{"compound": "atomic Cl adsorbed on Ni-terminated δ-Ni2Si(100) (axes b < a < c) precovered with 5.7 SiCl per nm²", "system": "1.05 nm² cell", "method": "rev-vdW-DF2", "remark": "the layer rearranges into a higher form than its reference, and a lower one may exist", "q_ads (Bader) [e]": -0.58, "adsorption-induced work function shift Δφ [eV]": 0.10, "maximum harmonic vibrational wavenumber of the adsorbate [1/cm]": 246}
{"compound": "NiN* on Al-terminated NiAl(100)", "method": "rev-vdW-DF2", "q_ads (Bader) [e]": -2.46, "work function change upon adsorption at one adsorbate per 1.0 nm² [eV]": 0.25, "maximum harmonic vibrational wavenumber of the adsorbate [1/cm]": 604}